DFT results

Crystal & Space group & System & Method & Remark & Result \\
\hline
Au-Cu-Zn compound Au2CuZn & No. 123 & - & r²SCAN & doubtful & average v_F 12.20 10⁵ m/s \\
STeTlY & No. 160 & - & GGA-PBEsol & - & bulk modulus B 36 GPa \\
HfNb2O7 (hafnium niobium oxide) & No. 205 & at 2 GPa & GGA-PBEsol & - & V/N 18.6 Å3/atom \\
Cd-Ir-Zn compound CdIrZn2 & No. 119 & - & r²SCAN & - & basal-plane ρλ 12.73 10⁻¹⁶ Ω m²; out-of-plane (c-axis) ρλ product 13.04 10⁻¹⁶ Ω m² \\